1. NpRbS₂ (No. 166): r2SCAN+rVV10 shifted to the HSE06 gap ordinary index n_o at 589 nm (E ⊥ c) 2.73, index of refraction along c at a wavelength of 589 nm 2.22
2. Ag₂Ca₃Br₈ (No. 12): r2SCAN+rVV10 shifted to the HSE06 gap n(589 nm) for E ⊥ bc 1.86, index of refraction along c at a wavelength of 589 nm 1.90, refractive index at 589 nm for light polarized along b 1.91
3. NiCO₄ (No. 4): r2SCAN+U shifted to the HSE06 gap refractive index n at 15° from [100] (λ = 589 nm) 1.66, principal refractive index at 589 nm (axis inclined 15° to c) 1.78, refractive index at 589 nm for light polarized along b 1.85
4. NbSr₂RbO₅ (No. 71): r2SCAN shifted to the HSE06 gap refractive index n_a at 589 nm 1.96, refractive index at 589 nm for light polarized along b 1.96, index of refraction along c at a wavelength of 589 nm 2.04
5. C₇H₃NO₄Zn (No. 33): r2SCAN+rVV10 shifted to the HSE06 gap refractive index n_a at 589 nm 1.64, refractive index at 589 nm for light polarized along b 1.82, index of refraction along c at a wavelength of 589 nm 1.87
6. VTlBr₄ (No. 12): r2SCAN+U+rVV10 shifted to the HSE06 gap refractive index n at 3° from [100] (λ = 589 nm) 2.21, refractive index at 589 nm for light polarized along b 2.46, principal refractive index at 589 nm (axis nearly normal to the ab plane) 2.72
7. C₁₇H₁₄N₂O (No. 2): r2SCAN+rVV10 shifted to the HSE06 gap principal refractive index at 589 nm (axis inclined 47° to c) 1.60, refractive index at 589 nm for light polarized at 35° to b 1.93, refractive index n at 36° from [100] (λ = 589 nm) 2.10
8. Rb2PbBr4 (Pbam): r2SCAN shifted to the HSE06 gap + SOC refractive index n_a at 589 nm 1.91, refractive index at 589 nm for light polarized along b 1.96, index of refraction along c at a wavelength of 589 nm 1.97
9. Rb2FeF5 (P4/mmm): r2SCAN+U shifted to the HSE06 gap ordinary index n_o at 589 nm (E ⊥ c) 1.45, index of refraction along c at a wavelength of 589 nm 1.44
10. Mg₂Na₂KH₇ (No. 139): r2SCAN+rVV10 shifted to the HSE06 gap ordinary index n_o at 589 nm (E ⊥ c) 1.80, index of refraction along c at a wavelength of 589 nm 1.79
11. PaNaCl₅ (No. 15): r2SCAN+rVV10 shifted to the HSE06 gap principal refractive index at 589 nm (axis inclined 7° to c) 1.64, refractive index at 589 nm for light polarized along b 1.69, refractive index at 589 nm nearly parallel to a* 1.70
12. MnCeLi₂Cl₈ (No. 10): r2SCAN+U+rVV10 shifted to the HSE06 gap refractive index at 589 nm for light polarized along b 1.63, principal refractive index at 589 nm (axis inclined 33° to c) 1.87, refractive index n at 14° from [100] (λ = 589 nm) 1.99
13. 2H-LiTaSe2 (P63/mmc): r2SCAN shifted to the HSE06 gap ordinary index n_o at 589 nm (E ⊥ c) 4.85, index of refraction along c at a wavelength of 589 nm 3.33
14. Bi₂AuRb₂Cs₃ (No. 166): r2SCAN+rVV10 shifted to the HSE06 gap ordinary index n_o at 589 nm (E ⊥ c) 3.16, index of refraction along c at a wavelength of 589 nm 5.17
15. GaCuI₃Br (No. 1): r2SCAN+rVV10 shifted to the HSE06 gap principal refractive index at 589 nm (axis inclined 35° to c) 2.19, refractive index at 589 nm for light polarized at 45° to b 2.24, principal refractive index at 589 nm (axis inclined 56° to c) 2.28
16. beryllium monosulfide (BeS) (No. 186): r2SCAN shifted to the HSE06 gap ordinary index n_o at 589 nm (E ⊥ c) 2.27, index of refraction along c at a wavelength of 589 nm 2.28
17. InRbCs₂O₃ (No. 12): r2SCAN+rVV10 shifted to the HSE06 gap principal refractive index at 589 nm (axis inclined 39° to c) 1.82, refractive index at 589 nm for light polarized along b 1.86, refractive index n at 51° from [100] (λ = 589 nm) 1.87
18. Bi₂AcO₄At (No. 123): r2SCAN shifted to the HSE06 gap ordinary index n_o at 589 nm (E ⊥ c) 2.78, index of refraction along c at a wavelength of 589 nm 2.58
19. HgBa₂Te₂F₂ (No. 115): r2SCAN+rVV10 shifted to the HSE06 gap ordinary index n_o at 589 nm (E ⊥ c) 2.86, index of refraction along c at a wavelength of 589 nm 2.64
20. Sr(H2SO4)(HSO4)2 (P-1): r2SCAN+rVV10 shifted to the HSE06 gap refractive index at 589 nm for light polarized along b 1.54, principal refractive index at 589 nm (axis inclined 21° to c) 1.56, refractive index n at 25° from [100] (λ = 589 nm) 1.59
21. Fr3Cu3As2 (R-3m): r2SCAN+rVV10 shifted to the HSE06 gap ordinary index n_o at 589 nm (E ⊥ c) 3.15, index of refraction along c at a wavelength of 589 nm 2.94
22. Np₃CoRb₂O₁₂ (No. 166): r2SCAN shifted to the HSE06 gap ordinary index n_o at 589 nm (E ⊥ c) 2.21, index of refraction along c at a wavelength of 589 nm 2.28
23. In₂CsCl₃ (No. 26): r2SCAN+rVV10 shifted to the HSE06 gap refractive index n_a at 589 nm 2.47, refractive index at 589 nm for light polarized along b 2.41, index of refraction along c at a wavelength of 589 nm 2.18
24. Fe2InBr8 (Cm): r2SCAN+U+rVV10 shifted to the HSE06 gap principal refractive index at 589 nm (axis inclined 21° to c) 1.99, refractive index at 589 nm for light polarized along b 1.99, refractive index n at 23° from [100] (λ = 589 nm) 2.28